Within PET-OMAD-S (machine-learned potential), VMoC$_{2}$ (space group R-3m, rhombohedral) is found to have a G$_{Hill}$ of 151.3 GPa, an isotropic Young's modulus in the Voigt–Reuss–Hill (VRH) scheme of 389.9 GPa, a C11 of 500.4 GPa, a C12 of 194.9 GPa, a C13 of 225.1 GPa and a C33 of 472.2 GPa.